DFT-LDA predicts that an NbOI2-type monolayer of TaOClBr (Cl and Br on alternate bridges, with the metals paired across Cl) (in a form with the metals paired across the other halogen, from a polar start, on its own relaxed lattice) (remark: not checked against measurements; it has no polar well) has an energy relative to the polar form of 19.48 meV per 8-atom cell.